Compound	Space group	Method	Calculated Eg [eV]
Ca4ScGa3O10	P2_1/c, no. 14	HSE06	4.15